First-principles data

## monoclinic HfTiSeS5 [Pm]
r²SCAN+rVV10 results
volume: 20 Å³ per atom